Computed values

hafnium [P6_3/mmc], In dissolved by optB86b-vdW on r2SCAN geometries (remark: the same calculation in r2SCAN missed its lab check on differences between solutes) => equilibrium activation energy of diffusion by vacancies, from its most stable site 3.15 eV
aluminum [Fm-3m], Na dissolved by optB86b-vdW on r2SCAN geometries (remark: the same calculation in r2SCAN missed its lab check on differences between solutes) => equilibrium activation energy of diffusion by vacancies, from its most stable site 1.01 eV
Cu [Fm-3m], dissolved K by RPBE on r2SCAN geometries (remark: the same calculation in r2SCAN missed its lab check on differences between solutes) => equilibrium activation energy of diffusion by vacancies, from its most stable site 1.00 eV
niobium [Im-3m], Be dissolved by r2SCAN (remark: this method missed its lab check on differences between solutes) => equilibrium activation energy of diffusion by vacancies, from its most stable site 3.41 eV
iridium [Fm-3m], Y dissolved by RPBE on r2SCAN geometries (remark: the same calculation in r2SCAN missed its lab check on differences between solutes) => equilibrium activation energy of diffusion by vacancies, from its most stable site 3.37 eV